Simulation summary

We ran r2SCAN+rVV10 on a free-standing (111) film of 3 cation layers cut from polar orthorhombic (Pca21) HfO2 (polar axis c, with 1 × (F⁻ added on the positive face and O replaced by F on the negative face) per 45 Å² cell) (remark: not checked against measurements) and found that its layer-resolved ECoN, cation layer 1 from the positive (P+) polar surface is 5.9, its layer-resolved ECoN, cation layer 2 from the positive (P+) polar surface is 6.8 and its layer-resolved ECoN, cation layer 3 from the positive (P+) polar surface is 5.9.

We ran r2SCAN+rVV10 on a freestanding (010)-oriented monoclinic Hf0.5Zr0.5O2 (P21/c) thin film with a thickness of 6 cation layers (Hf/Zr in alternate layers, double-sided adsorption, 2 HF per side, cell area 27 Å²) (remark: not checked against measurements) and found that its effective CN in cation plane 1, numbered from the surface inward and averaged over both faces is 6.8, its effective CN in cation plane 2, numbered from the surface inward and averaged over both faces is 6.8 and its effective CN in cation plane 3, numbered from the surface inward and averaged over both faces is 6.7.

We ran r2SCAN+rVV10 on a freestanding (100)-oriented monoclinic ZrO2 (P21/c) thin film with a thickness of 6 cation layers (2 HF(ads) per side per cell, cell area 28 Å²) (remark: not checked against measurements) and found that its effective CN in cation plane 1, numbered from the surface inward and averaged over both faces is 6.5, its effective CN in cation plane 2, numbered from the surface inward and averaged over both faces is 6.8 and its effective CN in cation plane 3, numbered from the surface inward and averaged over both faces is 6.7.